1. Mg3P8Te3 (space group P2_1/m): HSE06 calculated bandgap 1.46 eV
2. wurtzite CdSe (space group P63mc): HSE06 calculated bandgap 1.58 eV [experiment: band gap = 1.74 eV (α, 298 K)]
3. NaAg2Tl (space group Pmma): r2SCAN calculated bandgap 0.00 eV
4. GeRe2O6 (space group P4_2/mnm): HSE06 calculated bandgap 2.31 eV